First-principles data

## otherwise H-terminated Si(001)-2×1, band of the bend of GeH bonded to Ge and Si (the higher in wavenumber of 2 such; one mode per cell) at the reacting site after the step GeH3* → GeH* + H2(g) (at the two atoms of one dimer (Ge-GeH3 and Ge-H)), simulation cell of 2.4 nm²
PBEsol results
remark: the product may have lower forms
harmonic wavenumber: 606 cm-1

## baddeleyite-type hafnium oxide, carbon–hydrogen defect pair (C$_\text{O}$–H$_\text{i}$), charge -1, at a 4-fold site of O, C1 symmetry, local vibrational mode: the highest of 2, mainly a stretch of C-H
PBEsol at r2SCAN's lattice results
harmonic wavenumber: 2795 cm-1

## (2×1)-reconstructed Si$_{0.5}$Ge$_{0.5}$(100) surface with each dimer atom capped by a single H, band of the antisymmetric Hf-N stretch of N bonded to two C and Hf (mixed with the rock of CH3 bonded to N; 2 modes per cell) at the reacting site after the step Si-H* + Hf(NMe2)4 → Si-Hf(NMe2)3* + HNMe2, simulation cell of 1.2 nm²
r2SCAN+rVV10 results
remark: one random arrangement of the alloy; the product may have lower forms
harmonic wavenumber (intensity-weighted mean): 546 cm-1
harmonic wavenumber with D in place of H: 485 cm-1

## clean (0001) surface of the β polymorph of Si$_{3}$N$_{4}$, band of the N-C stretch of CH3 bonded to N (mixed with the rock of CH3 bonded to C; the higher in wavenumber of 2 such; one mode per cell) at the reacting site after the step Hf(NEtMe)4 → Hf(NEtMe)3* + NEtMe*, simulation cell of 1.5 nm²
r2SCAN+rVV10 results
remark: such values missed their lab check in r2SCAN+rVV10; the product may have lower forms
harmonic wavenumber: 1035 cm-1
harmonic wavenumber with D in place of H: 866 cm-1

## α-quartz silica (#154), boron–hydrogen defect pair (B$_\text{Si}$–H$_\text{i}$), charge 0, C1 symmetry, local vibrational mode: the 3rd highest of 7
PBEsol at r2SCAN's lattice results
remark: its lab check passed, but had no case like this
harmonic wavenumber: 1309 cm-1

## 4H-silicon carbide, silicon–fluorine defect pair (Si$_\text{C}$–F$_\text{i}$), 4H polytype, charge +1, Cs symmetry, local vibrational mode: the 2nd highest of 2, in a phonon gap
r2SCAN results
remark: its lab check passed, but had no case like this
harmonic wavenumber: 682 cm-1
harmonic wavenumber (³⁰Si in place of ²⁸Si at the defect's Si): 675 cm-1

## a-Al$_{2}$O$_{3}$ with 7.2 surface OH sites per nm², band of the bend of OH bonded to Al (the lower in wavenumber of 2 such; one mode per cell), simulation cell of 1.1 nm²
r2SCAN+rVV10 results
remark: such values missed their lab check in r2SCAN+rVV10; one small patch, and a learned potential made the glass; less sure, as it couples to atoms that were held
harmonic wavenumber: 660 cm-1

## Ge(100)-(2×1) with 0.5 ML OH and 0.5 ML H (one of each on every dimer, OH all on one side of the row), band of the scissor of CH2 bonded to C and N (mixed with the antisymmetric deformation of CH3 bonded to C; antisymmetric deformation of CH3 bonded to N; 3 modes per cell) at the reacting site after the step O-H* + Hf(NEtMe)4 → O-Hf(NEtMe)3* + HNEtMe, simulation cell of 1.3 nm²
rev-vdW-DF2 results
remark: the product may have lower forms
harmonic wavenumber (intensity-weighted mean): 1451 cm-1

## MgO (Fm-3m), B on Mg's site next to Ti on Mg's site, charge +2, C1 but nearly Cs symmetry, local vibrational mode: the 2nd highest of 4
RPBE at r2SCAN's lattice results
remark: its lab check passed, but had no case like this
harmonic wavenumber: 1122 cm-1

## β-Ga2O3 (C2/m), C on O's site next to interstitial H, charge +1, at a 3-fold site of O, C1 symmetry, local vibrational mode: the 3rd highest of 4, a bend or wag of H across its bond to O
RPBE at r2SCAN's lattice results
harmonic wavenumber (80-site cell, one k-point): 1308 cm-1

## baddeleyite (zirconia), nitrogen in an interstitial position, charge -1, at a 3-fold site of O, C1 symmetry, local vibrational mode: the only one, mainly a stretch of O-N
PBEsol at r2SCAN's lattice results
remark: its lab check passed, but had no case like this; the structure may be metastable in r2SCAN
harmonic wavenumber: 902 cm-1